{"formula": "Mn₃SiTh₂", "sg": "R3̄m, no. 166", "xc": "r²SCAN", "volumetric mass density [g/cm³]": 9.24, "energy relative to competing phases [meV atom⁻¹]": 104, "atomisation energy per atom [eV per atom]": 4.57, "N(E_F) [per eV per atom]": 0.87}
{"formula": "OTa₃", "sg": "R3̄c, no. 167", "case": "(0001) facet", "xc": "r²SCAN", "surface energy γ [J/m²]": 2.05}
{"formula": "CsCuFe₂SSe₃", "sg": "Imm2, no. 44", "xc": "r²SCAN", "ΔH_f [eV per atom]": -0.65}
{"formula": "Ag₂Cs₄PS₈V", "sg": "C2, no. 5", "case": "start: r²SCAN", "xc": "derived from DFT (r2SCAN)", "band gap of the r2SCAN starting point for G0W0 [eV]": 1.69}
{"formula": "BaF₇LaMn", "sg": "P2₁/c, no. 14", "xc": "r2SCAN+U", "ΔH_f [eV per atom]": -3.94}
{"formula": "InPtSi₂", "sg": "P4/nmm, no. 129", "xc": "r²SCAN", "net magnetic moment μ [μB per atom]": 0.00}
{"formula": "TiS₂ (titanium(IV) sulfide)", "sg": "Pnma, no. 62", "xc": "r²SCAN", "ΔH_f [eV per atom]": -1.43, "experiment": "TiS2 (hexagonal, P-3m1): formation enthalpy = -407.1 kJ/mol (298 K)"}
{"formula": "CaFeNbO₆Sr", "sg": "C2/c, no. 15", "case": "(310) facet", "xc": "r²SCAN", "remark": "may be polar", "surface energy γ [J/m²]": 1.16}
{"formula": "RhS₄ScSr", "sg": "P2₁/c, no. 14", "xc": "r²SCAN", "mean atomic volume [Å³ per atom]": 19.9}
{"formula": "ClI₂OTa", "sg": "C2/m, no. 12", "case": "(201̄) facet", "xc": "r2SCAN+rVV10", "ionization potential [eV]": 6.26}
{"formula": "Mg₈O₉V", "sg": "P3̄m1, no. 164", "xc": "r²SCAN", "maximum local magnetic moment [μB]": 2.09, "spontaneous magnetization [T]": 0.00, "energy by which FM order is favored over the best competing order [meV per magnetic atom]": -375}
{"formula": "AuBiEuO₆Y", "sg": "P1̄, no. 2", "xc": "r²SCAN", "remark": "the magnetic order is undecided", "maximum local magnetic moment [μB]": 6.00, "spontaneous magnetization [T]": 0.48, "magnitude of the spin polarization at the Fermi level [%]": 67, "energy by which FM order is favored over the best competing order [meV per magnetic atom]": 0.0}